The Zn-Li pair (Zn_{Ga}–Liᵢ) in beta-gallium oxide (charge +2, spin 1, on the Ga site with 4 O at a mean 1.84 Å, about Cs symmetry) was studied in PBEsol on HSE06 geometries, where its total gallium spin population equals -0.03 electrons, its total lithium spin population equals 0.00 electrons, its total oxygen spin population equals 2.03 electrons and its total zinc spin population equals 0.00 electrons.

Within PBEsol on HSE06 geometries, Ti on Ga's site in zinc-blende GaP (space group F-43m) (charge -1, spin 1, about Td symmetry) is found to have a total gallium spin population of 0.29 electrons, a total phosphorus spin population of 0.34 electrons and a total titanium spin population of 1.37 electrons.